NbAlCo4 [F-43m] | PET-OMat-S (machine-learned potential) | polycrystalline longitudinal sound velocity 6.090 km s⁻¹ | v_t (polycrystal) 2.966 km s⁻¹ | Debye temperature from elastic wave velocities 431.2 K
Ta3Cu [Pm-3n, no. 223] | PET-OMAD-S (machine-learned potential) | polycrystalline longitudinal sound velocity 4.127 km s⁻¹ | v_t (polycrystal) 2.039 km s⁻¹ | Debye temperature from elastic wave velocities 268.8 K
Ba2ScAuO6 [Fm-3m, no. 225] | MACE-MPA-0 (machine-learned potential) | polycrystalline longitudinal sound velocity 5.644 km s⁻¹ | v_t (polycrystal) 3.130 km s⁻¹ | Debye temperature from elastic wave velocities 428.4 K
Na2TlBiI3Br3 [P1, no. 1] | DFT (PBEsol) | polycrystalline longitudinal sound velocity 2.004 km s⁻¹ | v_t (polycrystal) 0.923 km s⁻¹ | Debye temperature from elastic wave velocities 92.87 K
SnSiGe5C [Cm, no. 8] | PET-OMAD-S (machine-learned potential) | polycrystalline longitudinal sound velocity 4.987 km s⁻¹ | v_t (polycrystal) 2.782 km s⁻¹ | Debye temperature from elastic wave velocities 338.0 K
Mn5Mo [C2/m, no. 12] | DFT (PBEsol) | polycrystalline longitudinal sound velocity 6.376 km s⁻¹ | v_t (polycrystal) 3.056 km s⁻¹ | Debye temperature from elastic wave velocities 453.9 K
full-Heusler ZrRu2Sn | PET-OMAD-S (machine-learned potential) | polycrystalline longitudinal sound velocity 5.751 km s⁻¹ | v_t (polycrystal) 3.274 km s⁻¹ | Debye temperature from elastic wave velocities 427.2 K
LaRu [Pm-3m, no. 221] | PET-OMAD-S (machine-learned potential) | polycrystalline longitudinal sound velocity 3.361 km s⁻¹ | v_t (polycrystal) 0.730 km s⁻¹ | Debye temperature from elastic wave velocities 89.82 K
TiN [P6_3/mmc, no. 194] | DFT (r2SCAN) | polycrystalline longitudinal sound velocity 9.079 km s⁻¹ | v_t (polycrystal) 4.796 km s⁻¹ | Debye temperature from elastic wave velocities 713.8 K; vs measured: TiN (Fm-3m): longitudinal speed of sound 9.4 km/s (Brillouin scattering), transverse speed of sound 5.72 km/s (Brillouin scattering); TiN (rock-salt (B1), Fm-3m): Debye temperature 636 K
Pt4SnSi3S4 [P1, no. 1] | DFT (PBEsol) | polycrystalline longitudinal sound velocity 5.327 km s⁻¹ | v_t (polycrystal) 2.948 km s⁻¹ | Debye temperature from elastic wave velocities 381.9 K
TaTiMo10 [C2/m, no. 12] | DFT (PBEsol) | polycrystalline longitudinal sound velocity 6.195 km s⁻¹ | v_t (polycrystal) 3.231 km s⁻¹ | Debye temperature from elastic wave velocities 432.0 K
Cd4MgZnSe5Te [Cm, no. 8] | DFT (PBEsol) | polycrystalline longitudinal sound velocity 3.665 km s⁻¹ | v_t (polycrystal) 1.722 km s⁻¹ | Debye temperature from elastic wave velocities 190.5 K
Ni6FeSb [Cmmm, no. 65] | DFT (PBEsol) | polycrystalline longitudinal sound velocity 5.692 km s⁻¹ | v_t (polycrystal) 2.862 km s⁻¹ | Debye temperature from elastic wave velocities 423.2 K
CoSi [C2/m, no. 12] | DFT (PBEsol) | polycrystalline longitudinal sound velocity 7.482 km s⁻¹ | v_t (polycrystal) 4.055 km s⁻¹ | Debye temperature from elastic wave velocities 613.2 K; vs measured: CoSi (B20, P213): Debye temperature 625 K (from elastic constants)
SrZnInGe2 [Imm2, no. 44] | DFT (PBEsol) | polycrystalline longitudinal sound velocity 3.811 km s⁻¹ | v_t (polycrystal) 2.014 km s⁻¹ | Debye temperature from elastic wave velocities 237.6 K
K2SnTaO6 [Fm-3m, no. 225] | SevenNet-l3i5 (machine-learned potential) | polycrystalline longitudinal sound velocity 6.653 km s⁻¹ | v_t (polycrystal) 3.601 km s⁻¹ | Debye temperature from elastic wave velocities 500.1 K